When the hexagonal HfSb (10-10) surface in P6_3/mmc, no. 194 is calculated with r²SCAN+rVV10, the E_vac − E_F is 4.51 eV.
When the (0001) surface of Nb3Se7 in P63/m is calculated with vdW-DF-cx, the E_vac − E_F is 5.44 eV.
When the rhombohedral Zr4C2O3 (0001) surface in R-3m, no. 166 is calculated with r2SCAN meta-GGA, the E_vac − E_F is 4.54 eV.
We ran r2SCAN meta-GGA on the orthorhombic Y2PdSe (010) surface in Cmcm, no. 63 and found that its E_vac − E_F is 3.00 eV.
We ran r2SCAN meta-GGA on the orthorhombic Na3PtAg2Sn3 (101) surface in Pnma, no. 62 and found that its E_vac − E_F is 3.15 eV.
We ran r2SCAN meta-GGA on the orthorhombic Co9GeSi2 (001) surface in Pmmn, no. 59 and found that its E_vac − E_F is 4.82 eV.
When the orthorhombic NaTa11B4Bi2 (001) surface in Pmmm, no. 47 is calculated with r2SCAN meta-GGA, the E_vac − E_F is 1.80 eV.
When the orthorhombic Nd2NiIn (010) surface in Cmcm, no. 63 (non-spin-polarized) is calculated with DFT (PBEsol), the E_vac − E_F is 3.12 eV.
We ran r²SCAN+rVV10 on the (0001) surface of ScAl2Te4 in R-3m and found that its E_vac − E_F is 3.30 eV.
When the hexagonal KPt3Ga2 (10-11) surface in P6/mmm, no. 191 is calculated with r2SCAN meta-GGA, the E_vac − E_F is 4.00 eV.
We ran r²SCAN+rVV10 on the orthorhombic LaCu3 (110) surface in Immm, no. 71 and found that its E_vac − E_F is 3.07 eV.
When the tetragonal Ti2GaAl (111) surface in P4/mmm, no. 123 is calculated with r2SCAN meta-GGA, the E_vac − E_F is 4.33 eV.
We ran r²SCAN+rVV10 on the (100) surface of Tl4Au3Te4 in C2/m and found that its E_vac − E_F is 3.44 eV.
When the triclinic Co5Ni2Pt5 (201) surface in P-1, no. 2 is calculated with r2SCAN meta-GGA, the E_vac − E_F is 5.04 eV.
When the tetragonal Pt2Zn (102) surface in I4/mmm, no. 139 is calculated with r2SCAN meta-GGA, the E_vac − E_F is 5.04 eV.
In experiments on ZrC (Fm-3m), the work function is 3.8 eV. When the rock-salt zirconium carbide (100) surface is calculated with r²SCAN+rVV10, the E_vac − E_F is 4.17 eV.
When the orthorhombic Ti3IrO (130) surface in Cmcm, no. 63 is calculated with r2SCAN meta-GGA, the E_vac − E_F is 4.05 eV.
When the monoclinic FeCo4Al (101) surface in C2/m, no. 12 is calculated with r2SCAN meta-GGA, the E_vac − E_F is 4.79 eV.
When the tetragonal Pt4Zn (101) surface in I4/m, no. 87 is calculated with r2SCAN meta-GGA, the E_vac − E_F is 5.09 eV.
When the tetragonal Zr2MnGe2 (221) surface in P4/mbm, no. 127 is calculated with r2SCAN meta-GGA, the E_vac − E_F is 3.99 eV.
When the tetragonal Y3Ni2RhSb3 (001) surface in I-4m2, no. 119 (non-spin-polarized) is calculated with r2SCAN meta-GGA, the E_vac − E_F is 3.74 eV.
We ran r2SCAN meta-GGA on the orthorhombic YPbSnGe (010) surface in Cmcm, no. 63 and found that its E_vac − E_F is 4.20 eV.
We ran r²SCAN+rVV10 on the hexagonal Li2Ca6NiCu3As6 (10-12) surface in P-62m, no. 189 (non-spin-polarized) and found that its E_vac − E_F is 3.05 eV.
We ran r2SCAN meta-GGA on the orthorhombic YbCoGe2 (110) surface in Cmcm, no. 63 (non-spin-polarized) and found that its E_vac − E_F is 3.43 eV.
When the cubic Co2ZrIn (331) surface in Fm-3m, no. 225 is calculated with r2SCAN meta-GGA, the E_vac − E_F is 3.83 eV.
We ran r²SCAN+rVV10 on the (001) facet of monoclinic LuTe3 (lutetium tritelluride) in P2_1, no. 4 and found that its E_vac − E_F is 6.23 eV.
When the orthorhombic Co2NiSi6 (101) surface in Immm, no. 71 (non-spin-polarized) is calculated with r2SCAN meta-GGA, the E_vac − E_F is 5.13 eV.
We ran r2SCAN meta-GGA on the tetragonal AlTiN2 (110) surface in P4/mmm, no. 123 and found that its E_vac − E_F is 2.43 eV.
In experiments on Cr (Im-3m), the work function is 4.5 eV (in vacuum). When the (310) facet of cubic Cr (chromium) in Im-3m, no. 229 is calculated with r2SCAN meta-GGA, the E_vac − E_F is 3.72 eV.
When the tetragonal Mn5Ga2Al (112) surface in I4/mmm, no. 139 is calculated with r2SCAN meta-GGA, the E_vac − E_F is 4.24 eV.
We ran r2SCAN meta-GGA on the rhombohedral Ta13ZnC14 (10-11) surface in R-3, no. 148 and found that its E_vac − E_F is 4.13 eV.
When the tetragonal TiV2Tc2 (110) surface in I4/mmm, no. 139 is calculated with r2SCAN meta-GGA, the E_vac − E_F is 4.61 eV.